Calculated properties

Ti2PbC MAX phase / r2SCAN+rVV10 / E_f -0.71 eV/atom
Ba2O (space group R-3m) / r2SCAN+rVV10 / energy barrier for interlayer sliding 2.45 meV Å⁻² / sliding barrier ΔE_slide (larger value if there are two inequivalent gaps) 2.45 meV Å⁻²
potassium tantalate (space group Pm-3m) / the study of doping limits (r2SCAN, against HSE06's band edges) / n-type Fermi-level limit below EC -1.08 eV / p-type pinning level E_pin − E_VBM 0.93 eV
Ag2InAlSe4 (space group I-4) / HSE06 hybrid DFT / calculated min. direct gap 1.58 eV / calculated E_gap with SO coupling 1.52 eV
CuHg2AlTe4 (space group Pmn21) / r2SCAN meta-GGA / mean atomic volume 31.2 Å^3/atom
beta-VTeO4 (space group P2_1/c) / r2SCAN+U / O vacancy formation energy E_vac at the surface 2.98 eV
PrLuSe3 (space group Pnma) / HSE06 hybrid DFT (remark: without spin-orbit coupling) / hole Fermi surface complexity factor (HSE06) 1.5 / minimum effective mass of holes over all directions at the HSE06 level 0.26 m_0 / mh* in the heaviest direction (HSE06) 1.62 m_0 / minimum vertical separation between the two highest valence bands near the VBM (HSE06) 0.08 eV / assured p-type complexity factor at the HSE06 level 1.5 / assured hole density-of-states effective mass (HSE06) 0.74 m_0
RhRu11O48 (space group C2) / r2SCAN+rVV10 / modulus of rigidity (G) 12 GPa / modulus of elasticity 28 GPa
Rb2O2 (space group Immm) / r2SCAN meta-GGA / total magnetic moment per atom 0.00 μB/atom
Zr3CTe (space group Cmcm), (010) facet / r2SCAN meta-GGA / Ead of O using r²SCAN -3.222 eV
Pt2Bi5 (space group C2/c), (111) facet / r2SCAN meta-GGA / E_surf 0.56 J/m2
NdPt3Cu2 (space group P6/mmm) / r2SCAN meta-GGA / root mean square Fermi velocity 5.33 10⁵ m/s / ωp (E ∥ a) 4.04 eV / ωp (E ∥ b) 4.04 eV / plasma frequency ωp along c 5.21 eV
Ba7SrCu24O32 (space group Fmmm) / r2SCAN+U / maximum local magnetic moment 0.62 Bohr magnetons / volume magnetization μ0M 0.00 T
Np3Te4 (space group I-43d) / r2SCAN+rVV10 / E_f -1.35 eV/atom
jeppeite (potassium hexatitanate) / r2SCAN meta-GGA / modulus of rigidity (G) 60 GPa / modulus of elasticity 155 GPa [experiment: Young's modulus 280 GPa (single crystal, whiskers, tensile modulus along whisker axis)]
K3BiCd2O6 (space group C2/m) / r2SCAN meta-GGA / E_f -1.43 eV/atom
Y4Fe3Al16 (space group P4/mmm) / r2SCAN meta-GGA / maximum local magnetic moment 1.84 Bohr magnetons / volume magnetization μ0M 0.00 T / magnitude of the spin polarisation of the Fermi-level density of states 0.00 % / energetic preference for ferromagnetism over the lowest-lying alternative ordering -67 meV per magnetic atom
La3ZnSi3 (space group Cmcm) / r2SCAN meta-GGA / mass density 5.56 g/cc / ΔE vs. competing phases 118 meV per atom / atomization energy per atom 4.55 eV/atom / density of states at the Fermi level 0.49 per eV per atom
LuPt2Si (space group Pnma), (110) facet / GGA-PBEsol / E_surf 1.68 J/m2
In4Sb3P (space group Pmm2) / the study of doping limits (r2SCAN+rVV10, against HSE06's band edges) / n-type Fermi-level limit below EC -0.82 eV / p-type pinning level E_pin − E_VBM -0.60 eV
Zn3BeS4 (space group I-42m) / r2SCAN+rVV10 / mass density 3.85 g/cc / atomization energy per atom 3.68 eV/atom
Ag4Ir3Re(SO4)8 (space group P-1) / r2SCAN meta-GGA / E_f -1.09 eV/atom
Tb3OsSi3 (space group C2/m) / r2SCAN meta-GGA (remark: 4f moments left out; the magnetic order is undecided) / total magnetic moment per atom 0.07 μB/atom
calcium hexafluoroplatinate (space group R-3) / r2SCAN meta-GGA / mass density 4.95 g/cc / ΔE vs. competing phases -96 meV per atom / atomization energy per atom 4.22 eV/atom [experiment: density 4.86 g/cm³ (LiSbF6 type, powder)]